Formula, Case, Functional, Remark, Result
*HN(CH3)2 → *N(CH3)2 + *H on Mo3Si(110) (Si-terminated), -, rev-vdW-DF2, this method missed its lab check, reaction barrier measured from the adsorbed reactant 1.14 eV; E_TS − E(gas-phase reactant) -0.09 eV
*RuHCl3 → *RuCl3 + *H on RuAl(100) (Al-terminated), -, rev-vdW-DF2, this method missed its lab check, reaction barrier measured from the adsorbed reactant 1.28 eV
reaction Mo((CH3)3CN)2N* → Mo((CH3)3CN)2* + N* on Mo/N-terminated β-Mo2N(001), -, r2SCAN+rVV10//rev-vdW-DF2, the same calculation in rev-vdW-DF2 missed its lab check; the program warned about an electronic state, reaction barrier measured from the adsorbed reactant 0.81 eV
elementary step CH3NC(CH3)NCH* + * → CH3NC(CH3)NC* + H* on Ru(0001), -, rev-vdW-DF2, this method missed its lab check, reaction barrier measured from the adsorbed reactant 0.59 eV
the reaction CHC* → C2* + H* on Ir(211), -, r2SCAN+rVV10//rev-vdW-DF2, the same calculation in rev-vdW-DF2 missed its lab check, reaction barrier measured from the adsorbed reactant 1.04 eV
the reaction Ti(NH3)F3* → Ti(NH3)F2* + F* on N/Ti-terminated TiN(100), -, r2SCAN+rVV10//rev-vdW-DF2, the same calculation in rev-vdW-DF2 missed its lab check, reaction barrier measured from the adsorbed reactant 1.15 eV
reaction Cu(vtms)* → Cu* + vtms* on Al-terminated θ-CuAl2(001), "vtms: vinyltrimethylsilane, SiC5H12", rev-vdW-DF2, this method missed its lab check; the saddle has no imaginary mode on a rigid slab; the surface itself rearranges, reaction barrier measured from the adsorbed reactant 0.31 eV
dissociation step *Al(CH3)2Cl → *Al(CH3)Cl + *CH3 on the (111) facet of Ni, -, RPBE//rev-vdW-DF2, a bond is so stretched that an adsorbate may be little more than its pieces; a pose with a barely broken bond is lower; it probably has a faster way to split, reaction barrier measured from the adsorbed reactant 0.00 eV